First-principles data

According to PBEsol (partly with r2SCAN force constants) + T-matrix and Boltzmann transport, Ga-site Na in wurtzite GaN (space group No. 186) (q = -2, defect density 1×10²⁰ cm⁻³, without phonon-carrier scattering) (remark: the same calculation in r2SCAN missed its lab check on dopants that give free carriers; the defect's scattering is probably a little low) has a κ_lat perpendicular to c at room temperature of 130 W/(m·K) and a κL ∥ c at room temperature of 123 W/(m·K).